First-principles data

MgCuO2 in Cmme, -1.5% [010] uniaxial strain by r2SCAN+D3(BJ) => computed E_gap 0.00 eV
Ni4BP in P4/mmm by LDA => computed E_gap 0.00 eV
SnPbSeTe in Pmc2_1 by rVV10 => computed E_gap 0.33 eV
RbAu3Si in R3m, +1% biaxial strain parallel to (11-20) by HSE06 => computed E_gap 0.26 eV
CaIn2PbBr6 in R3 by r2SCAN+SOC => computed E_gap 2.75 eV
cuprite (Cu2O), +3% biaxial strain parallel to (111), zero out-of-plane strain by GLLB-SC => computed E_gap 0.92 eV; vs measured: unstrained Cu2O (Pn-3m): band gap 2.17 eV (300 K, direct)
Rb2SrCd2S4 in C2/m by TM => computed E_gap 1.81 eV
LiHf2N3 in P-3m1 by GW (G₀W₀@PBE) => computed E_gap 2.69 eV
CuGeSbTe in R3m, +2.4% [0001]/[11-20] shear strain by HISS => computed E_gap 0.00 eV
AlGa3Se6 in Cm by r2SCAN+SOC => computed E_gap 2.28 eV
SrPb2Bi in P4/mmm, +1.6% biaxial strain parallel to (110), zero out-of-plane strain by HSE06 => computed E_gap 0.00 eV
CsRb3Sb2F10 in Amm2 by HSE06 => computed E_gap 6.08 eV